Computed values

[DFT (r2SCAN)] HfTi2Al4 intermetallic in I4/mmm, Pb substitutional on Al, on 1 of 16 sublattice sites: density of states within about 0.4 eV of the Fermi level = 0.640 states/eV per atom
[DFT (r2SCAN)] Hf3Ti7Ga3Sb3 (hafnium titanium gallium antimonide) in P-62m: density of states within about 0.4 eV of the Fermi level = 0.684 states/eV per atom
[vdW-DF] Mg2LaSi2 in I4/mmm: density of states within about 0.4 eV of the Fermi level = 0.435 states/eV per atom
[DFT (LDA)] ScZr4In intermetallic in C2/m, Nb substitutional on Sc, on 1 of 6 sublattice sites: density of states within about 0.4 eV of the Fermi level = 1.204 states/eV per atom